DFT results

Task: estimate the HSE06 hybrid DFT result for an Y dopant on a Hf site next to H in an interstitial position in o-hafnia (space group No. 29) (remark: shallow levels aren't counted).
Answer: max. stable charge state 1 e and lowest stable charge state -2 e